DFT results

wurtzite gallium(III) nitride, (Si_Ga + H_i) complex, charge 0, Cs symmetry, local vibrational mode: the 10th highest of 11, in a phonon gap by DFT-r2SCAN -> kinetic energy distribution (KED) fraction for the 3rd most contributing of 3 N atoms located 1.82 Å from the defect Si 0.03, angle between the c axis and the displacement of the defect Si atom 87 deg
baddeleyite-type hafnia, (N_O + Ti_Hf) complex, charge +2, at a 3-fold site of O, C1 symmetry, local vibrational mode: the only one, mainly a stretch of O-N by DFT-r2SCAN -> fraction of the mode's kinetic energy localized on the defect's N atom 0.54, mode kinetic energy fraction on O at 1.38 Å from the defect's N 0.45
diamond cubic silicon, (Pt_Si + H_i) complex, charge -1, C1 but nearly Cs symmetry, local vibrational mode: the highest of 3, mainly a stretch of Pt-H by DFT-r2SCAN (remark: the ground state's spin is unsure) -> fraction of the mode's kinetic energy localized on the defect's H atom 1, angle between ⟨111⟩ and the displacement of the defect H atom 5 deg
germanium-I, (O_i + O_i) complex, at the measured lattice, charge 0, Cs symmetry, local vibrational mode: the highest of 4, shared by the defect's O and O by DFT-r2SCAN -> proportion of the vibrational mode's kinetic energy carried by one atom of the defect's oxygen pair 0.54, proportion of the vibrational mode's kinetic energy carried by the other atom of the defect's O pair 0.38, squared amplitude of the normalized mass-weighted eigenvector on a Ge atom 1.77 Å from the defect O 0.05, squared amplitude of the normalized mass-weighted eigenvector on a Ge atom 1.80 Å from the defect O 0.02, tilt of the oscillation direction away from ⟨111⟩ for one of the two O atoms of the defect complex 11 deg
low quartz (silicon dioxide), (C_O + Ge_Si) complex, charge 0, C1 symmetry, local vibrational mode: the only one, an asymmetric Si-C-Ge stretch, in a phonon gap by DFT-r2SCAN -> fraction of the mode's kinetic energy localized on the defect's C atom 0.68, squared amplitude of the normalized mass-weighted eigenvector on a Si atom 1.80 Å from the defect C 0.12, fraction of the mode's kinetic energy on a nearby O atom 0.07, squared amplitude of the normalized mass-weighted eigenvector on a Ge atom 1.86 Å from the defect C 0.03, angle between the c axis and the displacement of the defect C atom 56 deg
4H-silicon carbide, (O_C + O_C) complex, 4H polytype, charge 0, C1 symmetry, local vibrational mode: the 2nd highest of 2, in a phonon gap by DFT-r2SCAN -> squared amplitude of the normalized mass-weighted eigenvector on a nearby C atom (larger value of 2 such atoms) 0.15, proportion of the vibrational mode's kinetic energy carried by the defect O with the larger separation from its closest Si 0.14, modal KE fraction on the defect O with the smaller d_min(O–Si) 0.14, mode kinetic energy fraction on the smaller contributor of 2 nearby C atoms 0.08, squared amplitude of the normalized mass-weighted eigenvector on a Si atom 1.71 Å from the defect O 0.05, squared amplitude of the normalized mass-weighted eigenvector on a Si atom 1.67 Å from the defect O 0.05
β-silicon nitride, (C_Si + C_Si) complex, charge +1, Cs symmetry, local vibrational mode: the 5th highest of 5, mainly a stretch of N-C, in a phonon gap by DFT-r2SCAN (remark: may lie within the host's longitudinal optical band) -> mode kinetic energy fraction on N at 1.55 Å from the defect's C 0.40, proportion of the vibrational mode's kinetic energy carried by the defect C with the larger separation from its closest N 0.24, mode kinetic energy fraction on N at 1.52 Å from the defect's C 0.04, mode kinetic energy fraction on N at 1.46 Å from the defect's C 0.03, mode kinetic energy fraction on N at 1.54 Å from the defect's C 0.03, polar angle of the atomic motion, measured from c, for the defect C with the larger minimum C–N separation 40 deg
2H-MoS2 in P63/mmc, interstitial H, 2H polytype, at the measured lattice, charge -1, Cs symmetry, local vibrational mode: the highest of 3, mainly a stretch of S-H by DFT-r2SCAN -> fraction of the mode's kinetic energy localized on the defect's H atom 0.98, mode kinetic energy fraction on S at 1.43 Å from the defect's H 0.02, angle between the c axis and the displacement of the defect H atom 51 deg